1. SnReS4 (space group C2/m), at 6 GPa: r2SCAN+rVV10 d_max from Re to its first coordination shell 2.398 Å, volume strain εV -14.56 %
2. Nb2Re2S7Te (space group Pm), +0.5% uniaxial strain along [010]: HSE06+D3 d_max from Re to its first coordination shell 2.661 Å, average strain perpendicular to the loading direction -0.070 %